Crystal  System  Theory  Remark  Result
P-4m2 phase of GaAlAs2 with oxygen substituted for 3.12% of its arsenic atoms (6.8×10²⁰ dopants per cm³)  ordered alloy, periodic array of neutral dopants, at the undoped r2SCAN lattice, site symmetry m, no spin-orbit coupling  LAK on r2SCAN geometries  not checked against measurements; another form is close in energy, and other methods may prefer it  calculated centre of gravity of the minority-spin impurity band in the band gap above the top of the valence band 1.71 eV; calculated onset of the impurity band in the gap (minority spin, VBM set to zero) 1.31 eV; calculated highest energy of the dopant-induced gap band in the minority spin channel with respect to the VBM 1.83 eV; occupancy of the minority-spin in-gap impurity band 0.0 %; fraction of the minority-spin in-gap impurity band localized on O 7 %; total projected weight on O's neighbors of the in-gap impurity states in the minority spin channel 42 %
γ-InSe (R3m) with N on 3.12% of the Se sites (5.3×10²⁰ cm⁻³)  bulk layered crystal, periodic array of neutral dopants, site beside 3 In (in its layer's upper half, along z), at the undoped r2SCAN+rVV10 lattice, site symmetry 3m, no spin-orbit coupling  r2SCAN on r2SCAN+rVV10 geometries  not checked against measurements; another form is close in energy, and other methods may prefer it; its carriers are neither clearly free nor bound; the valence band edge is ill-defined  calculated centre of gravity of the minority-spin impurity band in the band gap above the top of the valence band 0.13 eV; calculated onset of the impurity band in the gap (minority spin, VBM set to zero) 0.02 eV; calculated highest energy of the dopant-induced gap band in the minority spin channel with respect to the VBM 0.29 eV; occupancy of the minority-spin in-gap impurity band 2 %; fraction of the minority-spin in-gap impurity band localized on N 36 %; total projected weight on N's neighbors of the in-gap impurity states in the minority spin channel 9 %
MgZnO2 (Pmc21) with 6.25% of the Zn sites occupied by W (1.3×10²¹ cm⁻³)  ordered alloy, periodic array of neutral dopants, at the undoped r2SCAN lattice, site symmetry 1, no spin-orbit coupling  TASK on r2SCAN geometries  not checked against measurements; another form is close in energy, and other methods may prefer it  calculated centre of gravity of the minority-spin impurity band in the band gap above the top of the valence band 2.48 eV; calculated onset of the impurity band in the gap (minority spin, VBM set to zero) 2.33 eV; calculated highest energy of the dopant-induced gap band in the minority spin channel with respect to the VBM 2.52 eV; occupancy of the minority-spin in-gap impurity band 100 %; fraction of the minority-spin in-gap impurity band localized on W 25 %; total projected weight on W's neighbors of the in-gap impurity states in the minority spin channel 16 %
Tl-doped 3C-SiC (F-43m) with 3.12% of the Si sites substituted (1.5×10²¹ cm⁻³)  periodic array of neutral dopants, at the undoped r2SCAN lattice, no spin-orbit coupling  r2SCAN meta-GGA  not checked against measurements; its carriers are neither clearly free nor bound; the valence band edge is ill-defined  calculated centre of gravity of the minority-spin impurity band in the band gap above the top of the valence band 0.24 eV; calculated onset of the impurity band in the gap (minority spin, VBM set to zero) 0.11 eV; calculated highest energy of the dopant-induced gap band in the minority spin channel with respect to the VBM 0.37 eV; occupancy of the minority-spin in-gap impurity band 52 %; fraction of the minority-spin in-gap impurity band localized on Tl 14 %; total projected weight on Tl's neighbors of the in-gap impurity states in the minority spin channel 32 %
AlP (F-43m) with Si replacing 1.56% of the P atoms (3.8×10²⁰ cm⁻³)  periodic array of neutral dopants, at the undoped r2SCAN lattice, site symmetry -43m, no spin-orbit coupling  LAK on r2SCAN geometries  not checked against measurements; another form is close in energy, and other methods may prefer it; its carriers are neither clearly free nor bound; the valence band edge is ill-defined  calculated centre of gravity of the minority-spin impurity band in the band gap above the top of the valence band 0.23 eV; calculated onset of the impurity band in the gap (minority spin, VBM set to zero) 0.01 eV; calculated highest energy of the dopant-induced gap band in the minority spin channel with respect to the VBM 0.37 eV; occupancy of the minority-spin in-gap impurity band 67 %; fraction of the minority-spin in-gap impurity band localized on Si 24 %; total projected weight on Si's neighbors of the in-gap impurity states in the minority spin channel 18 %
P-4m2 phase of InAlP2 with germanium substituted for 3.12% of its indium atoms (3.4×10²⁰ dopants per cm³)  ordered alloy, periodic array of neutral dopants, at the undoped r2SCAN lattice, no spin-orbit coupling  r2SCAN meta-GGA  not checked against measurements  calculated centre of gravity of the minority-spin impurity band in the band gap above the top of the valence band 1.82 eV; calculated onset of the impurity band in the gap (minority spin, VBM set to zero) 1.53 eV; calculated highest energy of the dopant-induced gap band in the minority spin channel with respect to the VBM 1.93 eV; occupancy of the minority-spin in-gap impurity band 15 %; fraction of the minority-spin in-gap impurity band localized on Ge 25 %; total projected weight on Ge's neighbors of the in-gap impurity states in the minority spin channel 36 %
AlN (hexagonal, P63mc) with 2.78% Te occupancy on the N site (1.3×10²¹ cm⁻³)  periodic array of neutral dopants, at the undoped r2SCAN lattice, site symmetry m, no spin-orbit coupling  r2SCAN meta-GGA  not checked against measurements; the valence band edge is ill-defined  calculated centre of gravity of the minority-spin impurity band in the band gap above the top of the valence band 0.56 eV; calculated onset of the impurity band in the gap (minority spin, VBM set to zero) 0.17 eV; calculated highest energy of the dopant-induced gap band in the minority spin channel with respect to the VBM 1.02 eV; occupancy of the minority-spin in-gap impurity band 100 %; fraction of the minority-spin in-gap impurity band localized on Te 40 %; total projected weight on Te's neighbors of the in-gap impurity states in the minority spin channel 7 %
AlN:Sn (P6₃mc) with [Sn] = 6.7×10²⁰ cm⁻³ (1.39% of Al sites)  periodic array of neutral dopants, at the undoped r2SCAN lattice, no spin-orbit coupling  TASK on r2SCAN geometries  not checked against measurements  calculated centre of gravity of the minority-spin impurity band in the band gap above the top of the valence band 4.97 eV; calculated onset of the impurity band in the gap (minority spin, VBM set to zero) 4.85 eV; calculated highest energy of the dopant-induced gap band in the minority spin channel with respect to the VBM 5.01 eV; occupancy of the minority-spin in-gap impurity band 0.0 %; fraction of the minority-spin in-gap impurity band localized on Sn 31 %; total projected weight on Sn's neighbors of the in-gap impurity states in the minority spin channel 52 %